First-principles data

When Mg3Zr5 (space group Cmmm) is calculated with DFT-r2SCAN, the orbital-resolved DOS at EF for Zr 4d (eV⁻¹ per Zr atom) is 1.33.

When Mn7GeN2 (space group P4/mmm) is calculated with DFT-r2SCAN, the orbital-resolved DOS at EF for Mn 3d (eV⁻¹ per Mn atom) is 0.55, the orbital-resolved DOS at EF for Ge 4s (eV⁻¹ per Ge atom) is 0.019, the orbital-resolved DOS at EF for Ge 4p (eV⁻¹ per Ge atom) is 0.30 and the orbital-resolved DOS at EF for N 2p (eV⁻¹ per N atom) is 0.086.

When NiPu2ZrS5 (space group Cmc21) is calculated with DFT-r2SCAN, the orbital-resolved DOS at EF for Ni 3d (eV⁻¹ per Ni atom) is 0.22, the orbital-resolved DOS at EF for Pu 6d (eV⁻¹ per Pu atom) is 0.027, the orbital-resolved DOS at EF for Pu 5f (eV⁻¹ per Pu atom) is 0.16, the orbital-resolved DOS at EF for Zr 4d (eV⁻¹ per Zr atom) is 0.055 and the orbital-resolved DOS at EF for S 3p (eV⁻¹ per S atom) is 0.033.

We ran DFT-r2SCAN on ScNi5 (space group F-43m) and found that its orbital-resolved DOS at EF for Sc 3d (eV⁻¹ per Sc atom) is 0.45 and its orbital-resolved DOS at EF for Ni 3d (eV⁻¹ per Ni atom) is 1.05.

When Ca3Ni2Ge4 (space group C2/m) is calculated with DFT-r2SCAN, the orbital-resolved DOS at EF for Ca 3d (eV⁻¹ per Ca atom) is 0.33, the orbital-resolved DOS at EF for Ni 3d (eV⁻¹ per Ni atom) is 0.62, the orbital-resolved DOS at EF for Ge 4s (eV⁻¹ per Ge atom) is 0.042 and the orbital-resolved DOS at EF for Ge 4p (eV⁻¹ per Ge atom) is 0.42.

We ran DFT-r2SCAN on MgRhIn5 (space group P4/mmm) and found that its orbital-resolved DOS at EF for Rh 4d (eV⁻¹ per Rh atom) is 0.45, its orbital-resolved DOS at EF for In 5s (eV⁻¹ per In atom) is 0.11 and its orbital-resolved DOS at EF for In 5p (eV⁻¹ per In atom) is 0.27.

When YIrGe (space group P4/nmm) is calculated with DFT-r2SCAN, the orbital-resolved DOS at EF for Y 4d (eV⁻¹ per Y atom) is 0.63, the orbital-resolved DOS at EF for Ir 5d (eV⁻¹ per Ir atom) is 0.18, the orbital-resolved DOS at EF for Ge 4s (eV⁻¹ per Ge atom) is 0.014 and the orbital-resolved DOS at EF for Ge 4p (eV⁻¹ per Ge atom) is 0.26.

We ran DFT-r2SCAN on Ta12Sn3As (space group Pmmm) and found that its orbital-resolved DOS at EF for Ta 5d (eV⁻¹ per Ta atom) is 1.15, its orbital-resolved DOS at EF for Sn 5s (eV⁻¹ per Sn atom) is 0.018, its orbital-resolved DOS at EF for Sn 5p (eV⁻¹ per Sn atom) is 0.16, its orbital-resolved DOS at EF for As 4s (eV⁻¹ per As atom) is 0.016 and its orbital-resolved DOS at EF for As 4p (eV⁻¹ per As atom) is 0.10.

When MgIn19 (space group P4/mmm) is calculated with DFT-r2SCAN, the orbital-resolved DOS at EF for In 5s (eV⁻¹ per In atom) is 0.13 and the orbital-resolved DOS at EF for In 5p (eV⁻¹ per In atom) is 0.28.

When WNiIr2 (space group Pmmm) is calculated with DFT-r2SCAN, the orbital-resolved DOS at EF for W 5d (eV⁻¹ per W atom) is 0.48, the orbital-resolved DOS at EF for Ni 3d (eV⁻¹ per Ni atom) is 1.32 and the orbital-resolved DOS at EF for Ir 5d (eV⁻¹ per Ir atom) is 0.67.

We ran DFT-r2SCAN on Ru5AlGe4 (space group P4/mmm) and found that its orbital-resolved DOS at EF for Ru 4d (eV⁻¹ per Ru atom) is 0.24, its orbital-resolved DOS at EF for Al 3p (eV⁻¹ per Al atom) is 0.076, its orbital-resolved DOS at EF for Ge 4s (eV⁻¹ per Ge atom) is 0.053 and its orbital-resolved DOS at EF for Ge 4p (eV⁻¹ per Ge atom) is 0.069.

We ran DFT-r2SCAN on AgSbSeS (space group P4/mmm) and found that its orbital-resolved DOS at EF for Ag 4d (eV⁻¹ per Ag atom) is 0.13, its orbital-resolved DOS at EF for Sb 5s (eV⁻¹ per Sb atom) is 0.015, its orbital-resolved DOS at EF for Sb 5p (eV⁻¹ per Sb atom) is 0.29, its orbital-resolved DOS at EF for Se 4p (eV⁻¹ per Se atom) is 0.28 and its orbital-resolved DOS at EF for S 3p (eV⁻¹ per S atom) is 0.11.

When MnCo3 (space group P4/mmm) is calculated with DFT-r2SCAN, the orbital-resolved DOS at EF for Mn 3d (eV⁻¹ per Mn atom) is 0.29 and the orbital-resolved DOS at EF for Co 3d (eV⁻¹ per Co atom) is 0.71.

We ran DFT-r2SCAN on ScNiCuIn (space group F-43m) and found that its orbital-resolved DOS at EF for Sc 3d (eV⁻¹ per Sc atom) is 0.81, its orbital-resolved DOS at EF for Ni 3d (eV⁻¹ per Ni atom) is 0.62, its orbital-resolved DOS at EF for Cu 3d (eV⁻¹ per Cu atom) is 0.14, its orbital-resolved DOS at EF for In 5s (eV⁻¹ per In atom) is 0.026 and its orbital-resolved DOS at EF for In 5p (eV⁻¹ per In atom) is 0.46.

When Sc4GeS3 (space group I4/mmm) is calculated with DFT-r2SCAN, the orbital-resolved DOS at EF for Sc 3d (eV⁻¹ per Sc atom) is 0.62, the orbital-resolved DOS at EF for Ge 4s (eV⁻¹ per Ge atom) is 0.003, the orbital-resolved DOS at EF for Ge 4p (eV⁻¹ per Ge atom) is 0.13 and the orbital-resolved DOS at EF for S 3p (eV⁻¹ per S atom) is 0.053.

We ran DFT-r2SCAN on V6PdAl (space group Pm-3) and found that its orbital-resolved DOS at EF for V 3d (eV⁻¹ per V atom) is 1.14, its orbital-resolved DOS at EF for Pd 4d (eV⁻¹ per Pd atom) is 0.30 and its orbital-resolved DOS at EF for Al 3p (eV⁻¹ per Al atom) is 0.24.